| formula | system | theory | remark | nearest Si neighbor distance of the F solute [Å] | net atomic charge of the F solute (Bader) [e] | F solute Voronoi volume [Å^3] |
|---|---|---|---|---|---|---|
| F-segregated Ru(0001)/3C-SiC(111) coincidence interface, Si-terminated | most favorable segregation site, 1 solute per 0.76 nm², supercell with 4:3 surface cells, rotation angle 30°, in-plane strains in SiC of 1.4% and 1.4% | r²SCAN | an idealized interface, with no sites tried inside the SiC | 1.65 | -0.91 | 15.1 |